First-principles data

| formula | symmetry | system | method | remark | result |
|---|---|---|---|---|---|
| N₂Nb₃ | R-3c, No. 167 | neutral missing N atom (VN), 40-atom host supercell, Nb-rich regime | DFT-r2SCAN | - | defect formation energy -0.2 eV |
| Nb₂S₅Te₃W₂ | Pm, No. 6 | - | rVV10 | - | density of states within about 0.4 eV of the Fermi level 0.453 states/eV per atom |
| Hf₅Ru₆Ta(001) surface | Immm, No. 71 | slab thickness = 20.3 Å | DFT-r2SCAN | - | density of states within about 0.2 eV of the Fermi level 0.437 states/eV per atom |
| In2GaP2Sb | I-4m2 | - | PBEsol+D3(BJ) | doubtful: it includes the strain energy of another functional's geometry | energy of formation -0.1 eV/atom |
| Au₆PdTi | C2/m, No. 12 | Zn on the Pd site (ZnPd), 1 out of 4 | PET-MAD-S 1.6 (machine-learned potential) | - | substitution energy 0.0 eV |
| Cu₂Ti(10-10) surface | P6₃/mmc, No. 194 | slab thickness = 4.2 Å | DFT-r2SCAN | - | work function 3.7 eV |
| Ca₃STe₂ | P-3m1, No. 164 | neutral Li in an interstitial position (Liᵢ), 24-atom supercell, referenced to the pure elements | DFT-r2SCAN | - | defect formation energy 0.8 eV |
| K3Na3Nb8P5O35 | R32 | F substituting for O (site 6 of 7), 1 in 35 | DFT-HSE06 | doubtful: it includes the strain energy of another functional's geometry | substitution energy 0.8 eV |